{"formula": "MoO2Cl2 on GaN(0001), top Ga atoms three-quarters NH2-terminated and one-quarter NH3-terminated", "case": "coverage 0.95 per nm², intact", "xc": "ωB97M-V//r2SCAN+rVV10", "remark": "not checked against measurements; the slab has an unscreened polarization field", "adsorption energy (negative if bound) [eV]": -0.60}
{"formula": "the aqueous reaction HCl + In(OH)2(NHIn(OH)2(H2O))(H2O) → In(OH)2(NH2)(H2O) + InCl(OH)2(H2O)", "case": "undissociated molecules at 1 mol/L in pure water, no explicit solvent", "xc": "DLPNO-CCSD(T)/CBS//B3LYP-D4 plus ωB97M-V/SMD solvation", "remark": "checked against only a few measurements", "Gibbs energy of reaction at 25 °C [kJ/mol]": -95.9}
{"formula": "interstitial H near the Al2O3/GaN(0001) interface", "case": "3.5 Å into the GaN from interface 2, the N face, (000-1), of GaN against Al2O3, bonded to 1 N at charge +1, bonded to 3 Ga at charge -1, Fermi level at the VBM of GaN, against H2 molecules", "xc": "HISS", "remark": "one site in one model; its depth differs with its charge; not checked against measurements", "formation energy (charge +1) [eV]": -1.84, "formation energy (charge -1) [eV]": 5.16}
{"formula": "H2PO4⁻-assisted hydrolysis of the Si–O bond in Si(OSiH3)F2-OSiH3 (SiO2 cluster model) in aqueous solution", "case": "3 further explicit waters, etchant at 1 mol/L, associative path", "xc": "PBE0-D3(BJ)/SMD//B3LYP-D4", "remark": "this method missed its lab check", "Gibbs energy of the reactant complex relative to the separated reactants (25 °C) [kJ/mol]": 27.4, "Gibbs energy of the first transition state relative to the separated reactants (Si-O forms, 25 °C) [kJ/mol]": 44.8, "Gibbs energy of the first intermediate relative to the separated reactants (adduct, 25 °C) [kJ/mol]": 24.4, "Gibbs energy of the second intermediate relative to the separated reactants (adduct, 25 °C) [kJ/mol]": 16.8, "Gibbs energy of the third intermediate relative to the separated reactants (adduct, 25 °C) [kJ/mol]": 36.7, "Gibbs energy of the fourth transition state relative to the separated reactants (Si-O breaks, 25 °C) [kJ/mol]": 40.7}